First-principles data

gas-phase dissociative ionization e⁻ + CH2=CF → CF⁺ + CH2 + 2 e⁻, parent molecule: 1-fluorovinyl radical; ωB97M-V//ωB97X-D3(BJ) (remark: not checked against measurements); thermochemical onset at 0 K 14.42 eV
aqueous conversion of [Hf(C10H12N2O8)(H2O)2] (dodecahedral, singlet, ligand bound by 2 amine N and 4 carboxyl O) to [Hf(C10H12N2O8)(H2O)] (pentagonal bipyramidal, singlet, ligand bound by 2 amine N and 4 carboxyl O), balanced by liquid water; ligand, in any protonation state: ethylenediaminetetraacetate; PBE0-D3(BJ)/SMD//B3LYP-D4 with no outer waters (remark: not checked against measurements); change in standard Gibbs free energy at 25 °C 10.7 kJ/mol
gadolinium-doped wurtzite GaN (33.3% of cation sites), zero stress, one Ga₃₂Gd₁₆N₄₈ special quasirandom structure (SQS), single-domain; GGA-PBEsol (remark: the same calculation in r2SCAN+rVV10 missed its lab check); piezoelectric coefficient d33 15.2 pm/V; piezoelectric coefficient d31 -7.0 pm/V; piezoelectric coefficient d15 -6.4 pm/V; d33,f of a substrate-clamped film along the c axis 7.70 pm/V
α-Al₂O₃, nearest-neighbor Cl(O)–F(O) pair, charge 0, atom: Al with 2 O at 1.80 to 1.86 Å, 1 F at 1.88 Å and 1 Cl at 2.23 Å, 1.3 Å from the defect; HSE06 ΔSCF on r2SCAN geometries (remark: such values missed their lab check, which had only other elements); ΔBE(Al 2p) vs. defect-free bulk -0.89 eV
bare C54-TiSi2(001), Si atom (bonded to 4 F, and to Si of the surface) of intact adsorbed SiF4, coverage 0.64 per nm²; r2SCAN ΔSCF on r2SCAN+rVV10 geometries (remark: its lab check passed, but had no case like this; the thin slab distorts; the surface is metastable, as it has a lower form; a bond of the surface opens); Si 2p3/2 core-electron binding energy (CEBE) from EF on a scale anchored to one measured line 102.87 eV; Si 2p3/2 BE shift from the substrate signal 3.89 eV; Si 2p3/2 BE shift from the substrate line (initial-state part only) 2.51 eV; final-state component of the Si 2p3/2 CLS (referenced to the substrate line) 1.38 eV
Mo (110), bare, reaction Ru(PhEt)(Et-chd) → C16H21Ru* + H* (by C-H scission; Ru(PhEt)(Et-chd) = (1-ethyl-1,4-cyclohexadiene)(ethylbenzene)ruthenium), 1.12 nm² periodic slab model; r2SCAN+rVV10 (remark: this method missed its lab check on barriers; crowded by its periodic images; the adsorbed molecule has a nearly broken bond); Ea from the adsorbed state 0.43 eV
dissociative attachment of a free electron to an isolated BaBr molecule producing Ba and Br⁻; ωB97M-V//ωB97X-D3(BJ) (remark: not checked against measurements); thermochemical onset at 0 K 0.63 eV
amorphous HfO₂ with 6.7 OH/nm², reaction [C5H9O2]* + Hf(NMe2)4 → NMe2* + [C5H9O2]Hf(NMe2)3* (Hf(NMe2)4 = tetrakis(dimethylamido)hafnium) at a full inhibitor layer of pivalic acid (bound by tBuCOOH + OH* → C5H9O2* + H2O; 3.3 per nm²), less one molecule per cell,, 1.19 nm² periodic slab model; ωB97M-V//r2SCAN+rVV10 (remark: not checked against measurements; from a constrained structure, not a true saddle; one patch of a glass that a learned potential made); apparent activation energy relative to the separated reactants -0.52 eV; Ea from the adsorbed state 0.66 eV
clean (110)-oriented RuAl surface, surface Ru atom (bonded to H, 6 Al and 4 Ru, and to As of the adsorbate; 0.1 Å above the adsorbate-free surface's top heavy atom; one of 2 alike) beside reacted AsH3 (split into AsH (on Al and Ru) and 2 × H (on Ru)), coverage = 1.00/nm2; r2SCAN+rVV10 (remark: other products may be lower); Ru–H bond length 1.78 angstrom; min. Ru-Al bond distance 2.57 angstrom; max. Ru-Al bond distance 2.67 angstrom; d_min(Ru–Ru) 2.97 angstrom; longest Ru–Ru bond length 3.06 angstrom; surface–adsorbate Ru–As bond length 2.44 angstrom
a free-standing (101) film of 3 cation layers cut from non-polar orthorhombic (Pbcn) ZrO2, indexed on a 5.0 × 5.6 × 5.2 Å cell, bare; r2SCAN+rVV10 (remark: not checked against measurements; the Pbcn crystal isn't quite a minimum; the film left that phase as it relaxed, and what it became depends on the search); cation Bader charge averaged over cation layer 1 (layer 1 at the face with the higher vacuum level) 2.58 e; cation Bader charge averaged over cation layer 2 (layer 1 at the face with the higher vacuum level) 2.64 e; cation Bader charge averaged over cation layer 3 (layer 1 at the face with the higher vacuum level) 2.62 e
gas-phase dissociative ionization e⁻ + GaCl2(NEt2) → GaCl2 + NEt2⁺ (rearranged) + 2 e⁻; r2SCAN-D4//ωB97X-D3(BJ) (remark: not checked against measurements); thermochemical onset at 0 K 8.13 eV
MoO(OH) on Si-terminated hexagonal MoSi₂(10-11); optB88-vdW//rev-vdW-DF2 (remark: the same calculation in rev-vdW-DF2 missed its lab check); formation energy w.r.t. Mo(s) + H₂O(g) + H₂(g) -2.07 eV